First-principles data

Compound; System; Theory; Remark; Result
hydroxylated monoclinic HfO2(001), with 7.6 bridging OH per nm²; band of the O-H stretch of OH bonded to two Hf (one mode per cell) at the reacting site after the step O-H* + HfCl4 → O-HfCl3* + HCl, 1.1 nm² cell; r2SCAN+rVV10; "such values missed their lab check in r2SCAN+rVV10; the product may have lower forms"; "wave number (harmonic) 3821 cm⁻¹; Morse-estimated fundamental ν_01 3633 cm⁻¹; harmonic wavenumber with deuterium substituted for hydrogen 2782 cm⁻¹"
amorphous SiO2 with 4.1 OH per nm²; "gain peak (mostly the Si-O stretch of OH bonded to Si; the lower in wavenumber of 2 such) in the infrared difference spectrum (after less before, reacting groups only, field normal to the surface, 20 cm-1 line width) of the step O-SiHCl2* + H2O → O-SiHCl(OH)* + HCl (earlier: SiHCl3 binds at O-H and loses Cl as HCl), 1.5 nm² cell"; r2SCAN+rVV10; "such values missed their lab check in r2SCAN+rVV10; one small patch, and a learned potential made the glass; the product may have lower forms"; wave number (harmonic) 972 cm⁻¹
Si(100)-(2×1), with one H on each dimer atom; band of the Si-H stretch of SiH bonded to three Si (2 modes per cell) at the reacting site before the step Si-H* + HfCp(NMe2)3 → Si-Hf(C5H5)(NMe2)2* + HNMe2, 1.2 nm² cell; r2SCAN+rVV10; -; "intensity-weighted band centre (harmonic) 2156 cm⁻¹; Morse-estimated fundamental ν_01 2075 cm⁻¹; harmonic wavenumber with deuterium substituted for hydrogen 1551 cm⁻¹"
4H-SiC; Si self-interstitial, 4H polytype, charge 0, Cs symmetry, local vibrational mode: the 3rd highest of 4 found about its light atoms, mostly of atoms other than the defect's Si, in a phonon gap; HSE06 at r2SCAN's lattice; "its lab check passed, but had no case like this; further local modes may be missing"; wave number within the harmonic approximation 693 cm⁻¹